When Ta_{Mo} (next to 3 S and 3 Se) in WMo2S3Se3 in P3m1, no. 156 (site fraction 1/8) is calculated with vdW-DF2 (remark: doubtful: it includes the strain energy of another functional's geometry), the substitutional energy is -0.7 eV.
When Li_{Co} in Heusler MnCo2Si in Fm-3m, no. 225 (site fraction 1/16) is calculated with r2SCAN, the substitutional energy is 1.2 eV.
When Na_{Ca} in CaIn2Ge2 in P-3m1, no. 164 (site fraction 1/6) is calculated with r2SCAN, the substitutional energy is 1.4 eV.
When S_{B} (site 4 of 4) in TiNb3B4 in Pmm2, no. 25 (site fraction 1/16) is calculated with PBEsol, the substitutional energy is 0.2 eV.
We ran PET-OMat-S (machine-learned potential) on Zr_{V} in vanadium(IV) telluride in P-3m1, no. 164 (site fraction 1/9) (remark: doubtful: it includes the strain energy of another functional's geometry) and found that its substitutional energy is -1.5 eV.
We ran LDA on Cd_{Al} (site 1 of 2) in Sc4Al3N7 in C2/m, no. 12 (site fraction 1/9) (remark: doubtful: it includes the strain energy of another functional's geometry) and found that its substitutional energy is 5.5 eV.
We ran HSE06 on Co_{Si} (site 3 of 6) in GeSi3C in R3m, no. 160 (site fraction 1/18) and found that its substitutional energy is 0.7 eV.
When Te_{Se} (next to 2 Pt and 1 Zr) in HfZr2PtSe8 in P2/m, no. 10 (site fraction 1/16) is calculated with MACE-MPA-0+D3(BJ) (machine-learned potential), the substitutional energy is 0.2 eV.